Computed values

Calculations on the monoclinic NaOH (010) surface (5.1 Å thin film) with PBEsol yield a VBM depth below vacuum of 4.24 eV.
With r²SCAN, we obtain for the (11-20) surface of PtAg3Cu4 in R3m (4.1 Å film) (remark: doubtful) a N(E) within ~0.2 eV of EF of 0.398 states/eV per atom.
Calculations on the o-HfO2 (100) surface in Pca21 (7.9 Å thin film) with revPBE yield a calculated E_gap of 4.20 eV. Measurements on bulk HfO2 (phase not stated) find a band gap of 6.07 eV.
Calculations on the (10-11) surface of 3R-CaSi2 in R-3m (9.7 Å film) with PBEsol yield an E_vac − EF of 3.95 eV.
Calculations on a 2D sheet of GeSb2Te4 in R3m (1 layer thick) with HSE06 yield a calculated E_gap of 0.65 eV.
Calculations on the (010) surface of NbMnB2 in Amm2 (4.8 Å film) with PBE yield an E_surf of 3.34 J/m².
With optB88-vdW, we obtain for a B_{C} center (next to 3 Ti and 3 Zr) in ZrTi2C3 in P-3m1 (on 1 of 12 sublattice sites) (remark: doubtful: it includes the strain energy of another functional's geometry) a substitutional energy of 1.24 eV.
Calculations on an In_{Cu} center in Ba2CuO2Te in P4/mmm (on 1 of 4 sublattice sites) with PBE (remark: doubtful) yield a N(E) within ~0.4 eV of EF of 0.146 states/eV per atom.
Calculations on an Al_{Zn} center in LN-type ZnTiO3 (25% Al-doped) with PBEsol yield a total spin magnetic moment of the cell of 1 μB and a largest atomic spin magnetic moment of 0.294 μB.
Calculations on SnHgSe2 in Cm with PBE+D3(BJ) yield a mean interlayer spacing ⟨d⟩ of 4.352 Å.
Calculations on Fe2SeTe in P4mm with rev-vdW-DF2 yield a N(E) within ~0.2 eV of EF of 0.784 states/eV per atom, an avg. Fermi velocity vF of 2.643 10⁵ m/s, a degree of spin polarisation around EF of 0.72 % and a largest atomic spin magnetic moment of 1.744 μB.
Calculations on a slab cut parallel to the (101) plane of Bi2O2Te (approximately 8 Å thick, indexed in the unit cell of the ordered structure) with PBEsol+D3(BJ) yield a VBM depth below vacuum of 4.14 eV.